DFT results

Task: estimate the HSE06 result for an In(Zn) center in BaZn3P3 (No. 223) (site fraction 1/12) (remark: doubtful: this method may have relaxed the cell to another structure than the given one).
Answer: mean density of states in a window of roughly ±0.4 eV centred on EF 0.083 states/eV per atom

Task: estimate the PBEsol result for Fe2MnSnN (No. 123) (remark: doubtful).
Answer: mean density of states in a window of roughly ±0.4 eV centred on EF 0.930 states/eV per atom, degree of spin polarisation around EF -29.85 % and maximum local spin moment 1.601 Bohr magnetons

Q: What does PBEsol give for Sr2PbGe2 (No. 65)?
A: The mean density of states in a window of roughly ±0.4 eV centred on EF is 0.411 states/eV per atom.

Task: estimate the PBEsol result for Zr substituting for V in TiVMo6 (P4/mmm) (1 in 4).
Answer: mean density of states in a window of roughly ±0.4 eV centred on EF 0.673 states/eV per atom

Q: What does r2SCAN+SOC give for a P(Te) center in Pd2BiTe3 (No. 164) (site fraction 1/18)?
A: The mean density of states in a window of roughly ±0.4 eV centred on EF is 0.438 states/eV per atom.

Task: estimate the PBEsol result for a neutral Va(C) center (site 1 of 2) in Ta6CoC3S6 (No. 12) (32-atom host supercell).
Answer: mean density of states in a window of roughly ±0.4 eV centred on EF 0.431 states/eV per atom, degree of spin polarisation around EF 1.36 %, M_tot per cell 0.620 Bohr magnetons and maximum local spin moment 0.314 Bohr magnetons

Task: estimate the HSE06 result for a neutral N interstitial in Sr3LaFe4O12 (Im-3m) (40-atom cell).
Answer: mean density of states in a window of roughly ±0.4 eV centred on EF 0.049 states/eV per atom, degree of spin polarisation around EF 99.93 % and maximum local spin moment 4.002 Bohr magnetons

Q: What does SCAN+rVV10 give for a Pd(Si) center (12-fold site) in TiSi2 (No. 15) (site fraction 1/20)?
A: The mean density of states in a window of roughly ±0.4 eV centred on EF is 0.340 states/eV per atom.

Task: estimate the HSEsol result for a neutral Va(Rh) center in Y6RhZn (No. 12) (32-atom host supercell).
Answer: mean density of states in a window of roughly ±0.4 eV centred on EF 1.004 states/eV per atom

Task: estimate the r2SCAN result for a Rh(Co) center (12-fold site) in CrCo5As (No. 123) (site fraction 1/20) (remark: doubtful).
Answer: mean density of states in a window of roughly ±0.4 eV centred on EF 0.936 states/eV per atom, degree of spin polarisation around EF -75.13 %, M_tot per cell 7.876 Bohr magnetons and maximum local spin moment 2.655 Bohr magnetons

Q: What does LDA give for a neutral Va(Pd) center in Sr2Pd4Zn5 (No. 69) (33-atom host supercell)?
A: The mean density of states in a window of roughly ±0.4 eV centred on EF is 0.372 states/eV per atom.

Task: estimate the EV93 result for a neutral Co-on-V antisite (next to 1 Co and 13 V) in V8Co (I4/mmm) (27-atom cell).
Answer: mean density of states in a window of roughly ±0.4 eV centred on EF 1.127 states/eV per atom

Task: estimate the HSE06 result for a Hf(Sn) center in Cu3Au-type Ni3Sn (site fraction 1/8).
Answer: mean density of states in a window of roughly ±0.4 eV centred on EF 0.404 states/eV per atom

Q: What does r2SCAN give for a neutral La(i) center in LaPd7 (No. 225) (32-atom host supercell)?
A: The mean density of states in a window of roughly ±0.4 eV centred on EF is 0.577 states/eV per atom.

Task: estimate the r2SCAN+rVV10 result for a neutral S(Mo) center (site 2 of 2) in VMo2NbS8 (No. 8) (24-atom host supercell).
Answer: mean density of states in a window of roughly ±0.4 eV centred on EF 0.394 states/eV per atom

Q: What does r2SCAN+D3(BJ) give for Sr2Zn4Ga3Ge (No. 21)?
A: The mean density of states in a window of roughly ±0.4 eV centred on EF is 0.329 states/eV per atom.

Q: What does HSE12 give for TaCuZn2 (P4mm)?
A: The mean density of states in a window of roughly ±0.4 eV centred on EF is 0.294 states/eV per atom.

Task: estimate the r2SCAN result for TaNb6Co6 (No. 166).
Answer: mean density of states in a window of roughly ±0.4 eV centred on EF 0.998 states/eV per atom, shear modulus (VRH average) 108.7 GPa, VRH Young's modulus 281.3 GPa, elastic stiffness coefficient c11 394.9 GPa, elastic stiffness coefficient c12 126.6 GPa and elastic stiffness coefficient c13 155.0 GPa

Q: What does LDA give for Pu2ZnPd3 (No. 166)?
A: The mean density of states in a window of roughly ±0.4 eV centred on EF is 2.040 states/eV per atom, the degree of spin polarisation around EF is 77.30 % and the maximum local spin moment is 5.034 Bohr magnetons.

Task: estimate the HSE06 result for a neutral C interstitial in Fe3Pt4PdNi4 (Pm) (24-atom cell).
Answer: mean density of states in a window of roughly ±0.4 eV centred on EF 0.286 states/eV per atom, degree of spin polarisation around EF -32.41 %, M_tot per cell 30.36 Bohr magnetons and maximum local spin moment 3.673 Bohr magnetons

Task: estimate the BEEF-vdW result for Cl substituting for B (8-fold site) in CaW2B6 (Immm) (1 in 18).
Answer: mean density of states in a window of roughly ±0.4 eV centred on EF 0.266 states/eV per atom

Task: estimate the rev-vdW-DF2 result for a P(Se) center (site 2 of 4) in HfSeTe (No. 6) (site fraction 1/8).
Answer: mean density of states in a window of roughly ±0.4 eV centred on EF 0.224 states/eV per atom

Q: What does PBEsol give for a Cu(Ni) center (site 1 of 3) in Fe3CoPtNi3 (No. 69) (8.33% Cu doping)?
A: The mean density of states in a window of roughly ±0.4 eV centred on EF is 0.926 states/eV per atom, the degree of spin polarisation around EF is -38.38 %, the M_tot per cell is 46.78 Bohr magnetons and the maximum local spin moment is 2.765 Bohr magnetons.

Q: What does vdW-DF2 give for RuPtNi3Al3 (No. 38)?
A: The mean density of states in a window of roughly ±0.4 eV centred on EF is 0.592 states/eV per atom.

Task: estimate the PBEsol result for a Si(As) center (next to 6 Hf) in Hf3ZrBi2As2 (No. 156) (site fraction 1/8).
Answer: mean density of states in a window of roughly ±0.4 eV centred on EF 0.358 states/eV per atom

Task: estimate the LDA result for Sc3RuCoAl2Ga2 (No. 6).
Answer: mean density of states in a window of roughly ±0.4 eV centred on EF 0.580 states/eV per atom

Task: estimate the HSE06 result for a Ga(In) center (site 3 of 3) in In3N2P (No. 36) (site fraction 1/12).
Answer: mean density of states in a window of roughly ±0.4 eV centred on EF 0.035 states/eV per atom

Task: estimate the HSE12s result for NiAs-type SnCu (No. 194).
Answer: mean density of states in a window of roughly ±0.4 eV centred on EF 0.267 states/eV per atom

Q: What does optB88-vdW give for θ-TaN (P-6m2)?
A: The mean density of states in a window of roughly ±0.4 eV centred on EF is 0.058 states/eV per atom.

Q: What does LDA give for Ti5V2C3 (No. 166)?
A: The mean density of states in a window of roughly ±0.4 eV centred on EF is 0.874 states/eV per atom.

Q: What does r2SCAN give for ScHfIr2 (No. 71)?
A: The mean density of states in a window of roughly ±0.4 eV centred on EF is 0.483 states/eV per atom, the shear modulus (VRH average) is 81.67 GPa, the VRH Young's modulus is 215.8 GPa, the VRH Poisson's ratio is 0.321, the longitudinal wave speed cL in a polycrystal is 4.566 km s⁻¹ and the transverse sound velocity vt of the polycrystalline aggregate is 2.344 km s⁻¹.

Task: estimate the EV93 result for a neutral In(Sr) center in SrAgIn2 (No. 63) (32-atom host supercell).
Answer: mean density of states in a window of roughly ±0.4 eV centred on EF 0.400 states/eV per atom